Pmc21 MgZnO2 doped with 2.6×10^21 cm^-3 Sb on Mg sites (12.5% substitution), ordered alloy, periodic array of neutral dopants, at the undoped r2SCAN lattice, site symmetry m, no spin-orbit coupling | TASK on r²SCAN geometries (remark: not checked against measurements; the host is distorted throughout the cell; another form is close in energy, and other methods may prefer it) | supercell magnetic moment per dopant atom: 1 μB | Sb local moment: 0.43 μB | magnetic moment on the nearest neighbors of Sb: 0.20 μB